crystal  theory  γ_int [J m-2]
NbPt2 contact on ZnO(10-10)  r2SCAN  1.30
Y3Si5 on Si(110), with segregated W  r2SCAN  1.02
CuAl contact on AlGaN2(000-1)  r2SCAN  1.33
Sn on InGaAs2(110)  r2SCAN  0.38
InBi contact on 3C-SiC(001)  r2SCAN  1.51
Al contact on AlSb(110)  r2SCAN  1.01
Pb contact on CdZnTe2(001)  r2SCAN  0.28
ScNiSi contact on diamond(111)  r2SCAN  3.12
Ta contact on O-terminated diamond(111)  r2SCAN  -5.91
AuAl2 contact on ZnTe(110)  r2SCAN  0.83
Pt5Ga3 on BAs(001)  r2SCAN  0.55
Zr2Ni contact on AlGaN2(0001)  r2SCAN  -1.09
CaSi contact on Ge(110)  r2SCAN  -0.10
Zr5Si3 contact on Si(001), with segregated Ba  r2SCAN  0.78
ScAs contact on InAlP2(110)  r2SCAN  0.71
YH2 contact on diamond(001)  r2SCAN  2.81
PdSn3 contact on Si(110)  r2SCAN  0.67
Zr5Te4 contact on AlGaN2(10-10)  r2SCAN  0.57
ZrNi3 contact on Si(111)  r2SCAN  -0.18
V2AlC contact on O-terminated diamond(111)  r2SCAN  -5.78
RhIn contact on AlGaN2(10-10)  r2SCAN  1.82
Mg contact on InP(110)  r2SCAN  -0.48
Sr5Ge3 contact on Si(110)  r2SCAN  0.67
Tb contact on 4H-SiC(0001)  r2SCAN  0.93